PBEsol predicts that FeRuSrO6 (P312) (remark: doubtful) has a heat of formation of -1.61 eV per atom.
HSE06 gives the (010) surface of BeZnTe2 (Cm) (4.1 Å film) a theoretical lowest direct band-gap energy E_dir of 3.525 eV.
rVV10 predicts that a nanosheet of ReWS4 (P-1) (2-layer) has an ionization potential of 5.85 eV.
PBEsol+DMFT predicts that Pd (Fm-3m) has a largest lasting magnetic moment of any d shell in the paramagnetic regime of 0.132 Bohr magnetons and a maximum instantaneous local moment of a d shell of 0.735 Bohr magnetons.